First-principles data

At the PBE0-1/3 level, C16H8Se3 [P212121] shows a theoretical smallest direct gap of 4.739 eV.
According to HSE06, Pb$_{5}$SnZnSe$_{7}$ (lead tin zinc selenide) [R3m, no. 160] has a theoretical smallest direct gap of 0.843 eV.
According to DD-r²SCANH, barium platinate [#194] has a theoretical smallest direct gap of 4.544 eV.
At the PBEsol+SOC level, AlLaPAs [Cm, no. 8] (remark: doubtful: the gap is so narrow that the bands may be crossed or inverted) shows a theoretical smallest direct gap of 0.132 eV.